We ran DFT (PBEsol) on a W-for-Nb substitution in ordered LiTa$_{0.5}$Nb$_{0.5}$O$_3$ (R$\bar{3}$, #148) (1 in every 4 substituted) and found that its unit-cell edge length a is 5.167 angstrom, its cell parameter along the c axis is 13.73 angstrom, its average of the 6 shortest interatomic distances from the doping site is 1.934 angstrom and its volume change per atom is 0.056 %.